DFT results

hybrid DFT (HSE06) predicts that substitutional Nb on the Si site in 4H-silicon carbide (#186) (on the quasi-cubic site of Si, net spin 1 μB at charge 0 and 2 μB at charge -1) (remark: such values missed their lab check) has a full width at half maximum of the emission band at 0 K for hole capture at charge -1 of 0.33 eV. DFT (r2SCAN) gives Co in an interstitial position in monoclinic hafnium oxide (net spin 2 μB at charge +1 and 1 μB at charge 0, in a metastable form at charge 0) (remark: the host also self-traps holes; such values missed their lab check) a full width at half maximum of the emission band at 0 K for hole capture at charge 0 of 0.43 eV. HISS gives C on O's site in alpha-quartz SiO2 (P3221) (net spin 1 μB at charge +1 and 2 μB at charge 0, in a metastable form at charge +1) (remark: one charge is never the lowest (negative U); such values missed their lab check) an emission FWHM at 0 K for electron capture in charge state +1 of 0.69 eV. DD-r2SCAN gives an As-vacancy complex (V_{Si}–As_{Si}) in silicon-I (net spin 0 μB at charge +1 and 1 μB at charge 0) (remark: such values missed their lab check) an emission FWHM at 0 K for electron capture in charge state +1 of 0.04 eV.